1. gaseous Cu(NH2)(acac), name: (acetylacetonato)(amido)copper: ωB97X-D3(BJ) ZPE 3.771 eV
2. amorphous indium-zinc oxide (1:3 In:Zn), Zn atom (bonded to 4 O; 3.03 Å from the defect) at interstitial H (charge +1; as a hydroxyl; nearest metals Zn at 2.2 Å, Zn at 2.3 Å, In at 2.7 Å, In at 2.8 Å and Zn at 2.9 Å): r²SCAN (remark: such values missed their lab check; a learned potential made the glass) ⁶⁷Zn quadrupole coupling C_Q (eQV_zz/h) 22.1 MHz, electric field gradient asymmetry parameter 0.79
3. gas-phase dissociation SnH3(vinyl)⁺ (rearranged) → SnH2(vinyl) + H⁺: ωB97M-V//ωB97X-D3(BJ) (remark: not checked against measurements) 0 K dissociation energy 8.92 eV
4. the fcc Ir(111) / C49 ZrSi2(001) junction, listed from the bottom up, matched at 17:4 surface cells, strained by up to 1.6%, each crystal's close-packed rows turned from the last one's by 11°: r²SCAN (remark: this method missed its lab check; an idealized interface) work of adhesion between lower iridium and upper ZrSi2 3.76 J m⁻²